compound; space group; case; method; remark; shortest center-to-vertex distance in the V coordination polyhedron [Å]; longest V bond length in the first coordination shell [Å]
Nb3VAs4Te4; C2, no. 5; -; DFT-r2SCAN; -; 2.775; 3.128
TiHf2VO8; C222; -2% biaxial strain in the (100) plane; DFT-r2SCAN; doubtful: the cells may be in different spin or electronic states, so their differences needn't come from the stated change; 1.941; 1.948